Simulation summary

r²SCAN run on As vacancy near the interface of In0.5Al0.5As strained in-plane to the In0.5Ga0.5As(001) lattice, 8.1 Å into the In0.5Al0.5As from interface 2, at a site bonded to 2 Al + 2 In (remark: one site in one model; one charge is only metastable; includes a wider rearrangement of the stack; the same calculation in HSE06 missed its lab check) finished: E(-1/-2) − EV, with EV of In0.5Ga0.5As = 1.03 eV